Crystal & Symmetry & Case & Functional & Remark & Substitution energy [eV] \\
\hline
Cd3SSe2 & P3m1 & Cd-site Ga (site 3 of 6), 1 in every 18 substituted & HSE06 & doubtful: it includes the strain energy of another functional's geometry & 1.00 \\